Compound	Space group	Functional	R2SCAN gap without the coupling [eV]
Ba2LaPaAs4	P2/m	r2SCAN meta-GGA	0.37